Simulation summary

Ru2ZnSb in Fm-3m | DFT-r2SCAN | mean Bader effective charge Q_B of Ru -0.50 e | mean Bader effective charge Q_B of Zn 0.48 e | mean Bader effective charge Q_B of Sb 0.51 e
Na2Se2 in P-62m | r²SCAN+rVV10 shifted to the HSE06 gap | calculated optical absorption onset relative to E_g 2.76 eV | lowest photon energy with direct absorption coefficient α_dir ≥ 10 μm⁻¹ 3.64 eV | optical absorption coefficient for vertical transitions at a wavelength of 589 nm 0.44 per μm | maximum theoretical PV efficiency for a 0.5-micrometer-thick absorber (direct absorption only) 2.8 %